| Crystal | Symmetry | Case | Theory | Calculated band gap [eV] |
|---|---|---|---|---|
| Sc2CI2 | P-3m1 | -0.5% biaxial strain in the (0001) plane | M06-SX | 0.82 |
| Nb5Mn | P4/mmm | +2% uniaxial strain along [100] | HSE | 0.00 |